[RPBE] RuSi in Pm-3m, in uniaxial strain normal to (100), lateral lattice held (remark: past the first instability in r2SCAN): true stress σ at a tensile strain of 12% = 33.8 GPa, true stress σ at a tensile strain of 15% = 35.6 GPa, true stress σ at a tensile strain of 18% = 37.0 GPa, true stress σ at a tensile strain of 21% = 38.2 GPa, true stress σ at a tensile strain of 24% = 39.2 GPa, true stress σ at a tensile strain of 27% = 40.1 GPa
[HSEsol] β-gallia, Li_i–Be_Ga, minimum-energy configuration at every charge state (remark: not checked against measurements): relaxation volume in charge state +1 with the Fermi level at the valence band maximum = 1.8 Å^3, trace of the relaxation volume tensor for q = +1, EF at the CBM = 8.9 Å^3
[r2SCAN molecular dynamics] Si(100)-(2×1), with one Br on each dimer atom, one impact of a neutral 25 eV Cl atom, incident along the normal, on a line that passes 0.93 Å from Br 2.1 Å above the top and 0.70 Å from Si at the top, slab at 0 K, depths below the host's highest atom, negative above it (remark: one trajectory, not a mean): ΔE_pot at 0.8 fs = -0.30 eV, ΔE_pot at 6.1 fs = -0.35 eV, ΔE_pot at 11.5 fs = -0.35 eV, ΔE_pot at 16.9 fs = 0.76 eV, ΔE_pot at 22.7 fs = 8.15 eV, ΔE_pot at 25.8 fs = 10.90 eV
[rev-vdW-DF2] Al(CH3)2 adsorbed on Al-terminated RuAl(100) precovered with 13.0 F per nm², in-plane cell area 1.07 nm² (remark: this method missed its lab check on clean surfaces; the surface itself rearranges; it binds differently on the clean surface): adsorption energy relative to that on the clean surface (positive = destabilized) = -1.93 eV
[r2SCAN] amorphous Ga-Zn oxide (Ga:Zn = 5:1), O atom (bonded to 3 Ga; 3.63 Å from the defect) at interstitial H (charge +1; as a hydroxyl; nearest metals Ga at 2.3 Å, Ga at 2.4 Å, Ga at 2.7 Å, Ga at 2.9 Å and Ga at 3.0 Å) (remark: such values missed their lab check; a learned potential made the glass): ¹⁷O quadrupole coupling constant (C_Q) = 6.66 MHz, EFG asymmetry parameter η = 0.44
[HSE06 on r2SCAN geometries] amorphous indium gallium oxide with an atomic In:Ga ratio of 1:5, Ga atom (neighbours O at 1.87, 1.91, 1.91 and 1.95 Å; H at 1.74 Å; nearest metal Ga at 2.76 Å; 1.74 Å from the defect) at an O vacancy with two H 4.2 and 7.2 Å away (charge +2; as one H on metal and a hydroxyl; the missing O was bonded to 3 Ga; the metals nearest to the vacant site are Ga at 1.9 Å, Ga at 2.2 Å, Ga at 2.3 Å, Ga at 3.0 Å and Ga at 3.0 Å) (remark: such values missed their lab check; a learned potential made the glass): nuclear quadrupole coupling constant C_Q of ⁷¹Ga = 19.1 MHz, EFG asymmetry parameter η = 0.35
[r2SCAN] tetragonal hafnium dioxide, Ni_Hf: shortest Ni–O bond length, q = +6 = 1.82 Å, nickel displacement from the lattice site in the +6 charge state = 0.53 Å, shortest Ni–O bond length, q = +5 = 1.82 Å, nickel displacement from the lattice site in the +5 charge state = 0.51 Å, shortest Ni–O bond length, q = +4 = 1.80 Å, nickel displacement from the lattice site in the +4 charge state = 0.43 Å
[HSE06] θ-aluminium oxide in C2/m, H_i–H_i, charge -1, spin 1/2, about C1 symmetry, nucleus: O with 3 Al at 1.76 to 1.86 Å, 2.34 Å from the atom with the most spin (remark: this charge is never the stable one): PAW-sphere p spin population of the atom = 0.034 electrons
[r2SCAN] vacancy-compensated Eu-doped Pca2₁ ZrO2, Eu on 12.5% of cation sites and vacancies on 3.12% of O sites, mechanically free, single Zr28Eu4O62 SQS, monodomain, long axis as 1, polarization as 3, sign of P taken from the fluorite reference (remark: not checked against measurements; a more distorted form of the stress-free polar phase is lower; functionals disagree widely): piezoelectric tensor component d33 = -1.5 pm/V, clamped-film piezoelectric coefficient d33,f along c = -2.42 pm/V
[rev-vdW-DF2] atomic Cl adsorbate on Si-terminated PtSi(011), indexed with b < a < c, with a preadsorbed F density of 5.1 per nm², in-plane cell area 1.58 nm² (remark: the surface itself rearranges; the layer rearranges into a higher form than its reference, and a lower one may exist): nearest surface Si distance from adsorbate Cl = 2.05 Å
[ωB97X-D3(BJ)] gaseous VEt3(OH), name: triethyl(hydroxo)vanadium: highest Hirshfeld spin population on one ethyl ligand = 0.00, Hirshfeld spin density on the hydroxide ligand = 0.01
[r2SCAN] hexagonal La2O3 in P-3m1, Hf on La's site next to N on O's site, charge 0, on the O site with 4 La at 2.37 to 2.45 Å, atom: O with 1 Hf at 2.02 Å and 3 La at 2.47 to 2.65 Å, 2.0 Å from the defect: ground-state q_Bader(O) = -1.36 e, defect-induced change in the Bader charge on oxygen = 0.00 e
[r2SCAN on r2SCAN+rVV10 geometries] MgAl2O4 glass, reaction Al-O + HF → Al-F + H-O of one molecule with one Al-O bond, for cleavage of one typical Al–O bond of length 1.74 Å, Al center bound to 4 O, departing O bound to 2 Al and 1 Mg, angles at O of 94° and 122° to the bond (remark: the same calculation in r2SCAN+rVV10 missed its lab check on reaction energies; a learned potential made the glass; other bonds change too; the search is unsure in glasses with a metal; the molecule falls apart with no barrier; the attacked bond doesn't fully break; includes a lasting rearrangement of the glass): product-state energy with the free molecule plus empty glass as the zero of energy (negative = more stable) = -0.19 eV
[HSE06] cubic indium sesquioxide, Ag_In, charge +1, spin 1/2, on the In site with 6 O at a mean 2.18 Å, about Ci symmetry, nucleus: In with 6 O at 2.13 to 2.22 Å, 3.87 Å from the atom with the most spin, mean of 2 alike (remark: the isotropic part lacks core polarization): isotropic hyperfine coupling constant a_iso for ¹¹⁵In = -56.8 MHz, anisotropic ¹¹⁵In hyperfine interaction constant b (A∥ = a + 2b) = 2.14 MHz
[harmonic transition-state theory on rev-vdW-DF2] the reaction Si2H6* → 2 SiH3* on Si-terminated NbSi2(10-12) precovered with 5.2 I per nm², 1.53 nm² cell (remark: this method missed its lab check on clean surfaces' barriers; the layer rearranges into a higher form than its reference, and a lower one may exist; any barrier to entering the layer is left out; no saddle, and the path may rise further): log10 of the reactive uptake coefficient at 300 °C, excluding site blocking by the layer = -14.8
[DD-r2SCAN] sinoite (disilicon dinitride oxide), P_Si–F_O, minimum-energy configuration at every charge state (remark: not checked against measurements): relaxation volume in charge state 0 = 8.6 Å^3, biaxial strain coefficient of the formation energy, (001) plane, tensile strain positive, charge state q = 0 = -172 meV/%, strain derivative of the defect formation energy under uniaxial tension along [100], charge state 0 = -38 meV/%